DFT results

monoclinic ZrO2, H interstitial, lowest-energy state along the hop path by GGA-PBEsol (remark: a rival form or path lies close; not checked against measurements) → relaxation volume of the defect with charge +1, electron chemical potential at the VBM -1.1 Å^3, relaxation volume of the defect with charge +1, electron chemical potential at the CBM -0.1 Å^3
loss of F⁻ from MoOF2 on gas-phase electron attachment to leave neutral MoOF by r2SCAN-D4//ωB97X-D3(BJ) (remark: not checked against measurements) → 0 K thermochemical threshold energy 2.32 eV
clean Pt(111), reaction MoOF4 → MoOF3* + F*, supercell area 1.07 nm², p_gas = 10 Pa by transition-state theory on optB88-vdW//r2SCAN+rVV10 (remark: r2SCAN+rVV10 missed its lab check on sticking probabilities; its electronic state is in doubt) → log10 k_fwd (k_fwd in s⁻¹, adsorbed reactant) at 250 °C 3.2
Σ17 (410)[001] symmetric tilt grain boundary in rock-salt TaC by LAK + Landauer transport (remark: the same calculation in r2SCAN missed its lab check on pure metals' clean boundaries) → specific resistance (resistance × area) 4.04 fΩ m², average probability of electron reflection 80.1 %, specific Landauer conductance (per unit area) 0.1982 ×10¹⁵ S/m²